Simulation summary

With PBEsol+SOC, we obtain for SmO2 (C2/m) a calculated band gap of 0.00 eV.
With r²SCAN+D3(BJ), we obtain for trigonal InSeCl (P3m1) a volume of 26.6 Å³ per atom.